DFT results

We ran HSE06 hybrid DFT on As interstitial migration in Si2N2O [Cmc21, #36] (path: the lowest for long-range travel along one line, charge -1) (remark: a rival form or path lies close; not checked against measurements) and found that its activation volume for migration (positive when the barrier increases with pressure) is 9.8 Å^3, its ∂Em/∂ε_biax in the (001) plane, tensile strain positive is -150 meV/% and its strain sensitivity of the diffusion (migration) barrier, ∂Em/∂ε, uniaxial stress along [100], tension positive is -16 meV/%.
We ran HSE06 hybrid DFT on F migration by the interstitial mechanism in wurtzite ZnO [P63mc] (path: the lowest for long-range travel within one plane, charge -1) (remark: a rival form or path lies close; not checked against measurements) and found that its activation volume for migration (positive when the barrier increases with pressure) is 1.9 Å^3, its ∂Em/∂ε_biax in the (001) plane, tensile strain positive is -37 meV/%, its (∂Em/∂ε)_min over orientations, uniaxial stress along [100], tension positive is -41 meV/% and its maximum strain derivative of the migration barrier over orientations, uniaxial stress along [100] (tensile strain positive) is 19 meV/%.
When Pt interstitial migration in beta-Ga2O3 [C2/m, #12] (path: the lowest for long-range travel along one line, charge +2) is calculated with r2SCAN meta-GGA (remark: a rival form or path lies close; not checked against measurements), the activation volume for migration (positive when the barrier increases with pressure) is 0.3 Å^3, the ∂Em/∂ε_biax in the (001) plane, tensile strain positive is -38 meV/% and the strain sensitivity of the diffusion (migration) barrier, ∂Em/∂ε, uniaxial stress along [100], tension positive is 41 meV/%.
When B migration by the interstitial mechanism in MnP-type NiSi [Pnma] (path: the lowest for long-range travel along one line) is calculated with r2SCAN meta-GGA (remark: a rival form or path lies close; not checked against measurements), the activation volume for migration (positive when the barrier increases with pressure) is 4.4 Å^3, the ∂Em/∂ε_biax in the (001) plane, tensile strain positive is -23 meV/% and the strain sensitivity of the diffusion (migration) barrier, ∂Em/∂ε, uniaxial stress along [100], tension positive is -33 meV/%.
We ran r2SCAN meta-GGA on S interstitial migration in HfO2 [Pca21, #29] (path: the lowest for long-range travel along one line, charge -2) (remark: a rival form or path lies close; not checked against measurements) and found that its activation volume for migration (positive when the barrier increases with pressure) is -0.7 Å^3, its ∂Em/∂ε_biax in the (001) plane, tensile strain positive is 53 meV/% and its strain sensitivity of the diffusion (migration) barrier, ∂Em/∂ε, uniaxial stress along [100], tension positive is -10 meV/%.
We ran DFT (PBEsol) on the Mo–vacancy pair moving on the Co sublattice in alpha-Co (path: the lowest for long-range travel) (remark: a rival form or path lies close; the same calculation in RPBE missed its lab check) and found that its activation volume for migration (positive when the barrier increases with pressure) is 2.1 Å^3, its ∂Em/∂ε_biax in the (001) plane, tensile strain positive is -29 meV/%, its (∂Em/∂ε)_min over orientations, uniaxial stress along [100], tension positive is -48 meV/% and its maximum strain derivative of the migration barrier over orientations, uniaxial stress along [100] (tensile strain positive) is 54 meV/%.
We ran DFT (PBEsol) on Ge interstitial migration in ordered Hf0.5Zr0.5O2 [Pc, #7] (an ordered alloy, path: the lowest for long-range travel along one line, charge 0) (remark: a rival form or path lies close; not checked against measurements) and found that its activation volume for migration (positive when the barrier increases with pressure) is 2.6 Å^3, its ∂Em/∂ε_biax in the (001) plane, tensile strain positive is -14 meV/% and its strain sensitivity of the diffusion (migration) barrier, ∂Em/∂ε, uniaxial stress along [100], tension positive is 78 meV/%.
We ran r2SCAN meta-GGA on the S–vacancy pair moving on the N sublattice in TiN (path: the lowest for long-range travel) (remark: a rival form or path lies close; not checked against measurements) and found that its activation volume for migration (positive when the barrier increases with pressure) is 2.7 Å^3, its biaxial strain sensitivity of the activation energy for migration, (001) plane, tension positive, signed minimum over orientations is -334 meV/%, its dE_m/dε for in-plane biaxial strain, (001) plane (ε > 0 in tension, max. over orientations) is 48 meV/%, its (∂Em/∂ε)_min over orientations, uniaxial stress along [100], tension positive is -137 meV/% and its maximum strain derivative of the migration barrier over orientations, uniaxial stress along [100] (tensile strain positive) is 177 meV/%.